Simulation summary

PBEsol on HSE06 geometries predicts that carbon on the boron site complexed with carbon on the boron site (CB–CB) in zinc-blende BN (charge -1, spin 1/2, about C1 symmetry, nucleus: B with 4 N at 1.55 to 1.61 Å, 2.65 Å from the atom with the most spin) (remark: this charge is never the stable one; the sign means little, as η is near 1) has a C$_Q$(¹¹B) of 0.45 MHz.